{"compound": "hexagonal TiO2 (titanium(IV) oxide)", "space_group": "P6222, no. 180", "expt.": "TiO2 (anatase, I41/amd): smallest direct gap = 3.5 eV", "method": "LAK", "theoretical smallest valence-to-conduction band gap at the same k-point [eV]": 4.141}
{"compound": "zinc blende cadmium(II) telluride", "expt.": "band gap = 1.49 eV (zincblende, 298 K, direct)", "method": "PBE+D3(BJ)", "theoretical smallest valence-to-conduction band gap at the same k-point [eV]": 0.691}
{"compound": "tetragonal ordered Hf0.75Zr0.25O2", "space_group": "P-42m, no. 111", "method": "DFT-PBE", "theoretical smallest valence-to-conduction band gap at the same k-point [eV]": 4.515}
{"compound": "cubic double perovskite strontium zinc tungstate", "system": "at 4 GPa", "method": "HSE06@PBE", "theoretical smallest valence-to-conduction band gap at the same k-point [eV]": 4.908}
{"compound": "tetragonal ordered Hf0.25Ti0.75O2", "space_group": "P-4m2, no. 115", "method": "DFT-PBEsol", "theoretical smallest valence-to-conduction band gap at the same k-point [eV]": 2.322}
{"compound": "GeSe (germanium(II) selenide)", "system": "ultrathin sheet", "method": "DFT-PBE", "theoretical smallest valence-to-conduction band gap at the same k-point [eV]": 1.116}
{"compound": "trigonal HfSeS", "space_group": "P-3m1, no. 164", "system": "+1.5% biaxial strain in the (0001) plane", "method": "DFT (LDA)", "remark": "doubtful: the gap is so narrow that the bands may be crossed or inverted", "theoretical smallest valence-to-conduction band gap at the same k-point [eV]": 0.812}
{"compound": "trigonal ZnCdMgO3", "space_group": "P3m1, no. 156", "system": "+1.5% uniaxial strain along [1-100]", "method": "PBE0", "theoretical smallest valence-to-conduction band gap at the same k-point [eV]": 3.173}
{"compound": "51R-SiC", "space_group": "R3m", "system": "+1.5% biaxial strain in the (0001) plane, other dimensions held", "expt.": "unstrained SiC (cubic, F-43m): smallest direct gap = 6.0 eV (300 K)", "method": "DFT (r2SCAN)", "theoretical smallest valence-to-conduction band gap at the same k-point [eV]": 3.509}
{"compound": "MoSSe", "system": "ultrathin sheet", "method": "DFT (r2SCAN)", "theoretical smallest valence-to-conduction band gap at the same k-point [eV]": 1.636}
{"compound": "rock-salt CdS", "space_group": "Fm-3m", "expt.": "CdS (greenockite, P63mc): band gap = 2.4 eV", "method": "HSEsol", "theoretical smallest valence-to-conduction band gap at the same k-point [eV]": 2.502}
{"compound": "B1 gallium mononitride", "expt.": "GaN (P63mc): band gap = 3.4 eV (bulk)", "method": "hybrid DFT (HSE06)", "theoretical smallest valence-to-conduction band gap at the same k-point [eV]": 4.116}